First-principles data

1. BeCdSn₂P₄ (I4̄, tetragonal): r2SCAN average QTAIM atomic volume of Be 2.5 Å^3, average QTAIM atomic volume of Cd 20.9 Å^3, average QTAIM atomic volume of Sn 22.0 Å^3, average QTAIM atomic volume of P 28.2 Å^3
2. Ca₂MnIr₄P₃ (P4̄m2, tetragonal): r2SCAN+SOC magnetocrystalline anisotropy energy per unit volume 6.24 MJ/m³, magneto-crystalline anisotropy energy E_MCA 6.3 meV per magnetic atom